Computed values

a 2-atom In cluster on bare TiN(111), ending in Ti, lowest flat-lying form by DFT-PBEsol (remark: the slab's magnetism may be an artefact) => shortest In-In distance within the cluster 2.98 Å, shortest distance to a surface Ti atom 2.83 Å, net Bader charge on the cluster -0.86 e, net Hirshfeld spin moment on the cluster 0.0 μB, adhesion energy against the free cluster frozen in this shape (positive if bound) 5.34 eV
In5 cluster on Al(111), most stable of the structures adsorbed flat by r2SCAN+rVV10 => shortest In-In distance within the cluster 3.06 Å, shortest distance to a surface Al atom 2.88 Å, net Hirshfeld spin moment on the cluster 0.0 μB, adhesion energy against the free cluster frozen in this shape (positive if bound) 6.52 eV
4 In atoms clustered on an α-cristobalite SiO<sub>2</sub>(101) surface having 4.9 single surface hydroxyls (one OH per Si) per nm², minimum-energy piled-up or vertical arrangement by r2SCAN+rVV10 => shortest In-In distance within the cluster 2.79 Å, shortest distance to a surface O atom 2.46 Å, net Bader charge on the cluster 0.16 e, net Hirshfeld spin moment on the cluster 0.0 μB, adhesion energy against the free cluster frozen in this shape (positive if bound) 0.68 eV
In5 cluster on Ta(110), minimum-energy piled-up or vertical arrangement by r2SCAN+rVV10 => shortest In-In distance within the cluster 2.90 Å, shortest distance to a surface Ta atom 2.79 Å, net Bader charge on the cluster -0.76 e, net Hirshfeld spin moment on the cluster 0.0 μB, adhesion energy against the free cluster frozen in this shape (positive if bound) 9.55 eV
In_6/MgO(100) (clean surface), minimum-energy piled-up or vertical arrangement by r2SCAN+rVV10 => shortest In-In distance within the cluster 2.87 Å, shortest distance to a surface O atom 2.43 Å, net Bader charge on the cluster -0.21 e, net Hirshfeld spin moment on the cluster 0.0 μB, adhesion energy against the free cluster frozen in this shape (positive if bound) 3.29 eV
In cluster with 4 atoms on H-covered Si(111), at one H per top Si atom, most stable of the structures adsorbed flat by r2SCAN+rVV10 => shortest In-In distance within the cluster 2.95 Å, shortest distance to a surface H atom 2.19 Å, net Bader charge on the cluster 0.36 e, net Hirshfeld spin moment on the cluster 0.0 μB, adhesion energy against the free cluster frozen in this shape (positive if bound) 0.87 eV
a 6-atom In cluster on a free monolayer of MoS2, with one top S in 16 missing, lowest heaped or upright form by r2SCAN+rVV10 => shortest In-In distance within the cluster 2.90 Å, shortest distance to a surface S atom 2.72 Å, net Bader charge on the cluster 1.36 e, net Hirshfeld spin moment on the cluster 0.0 μB, adhesion energy against the free cluster frozen in this shape (positive if bound) 4.90 eV
3-atom indium nucleus on the clean α-Al<sub>2</sub>O<sub>3</sub>(0001) surface, minimum-energy piled-up or vertical arrangement by r2SCAN+rVV10 (remark: the heaped form may be barely stable, or a saddle) => shortest In-In distance within the cluster 2.91 Å, shortest distance to a surface O atom 2.29 Å, net Bader charge on the cluster 0.43 e, net Hirshfeld spin moment on the cluster 0.9 μB, adhesion energy against the free cluster frozen in this shape (positive if bound) 2.05 eV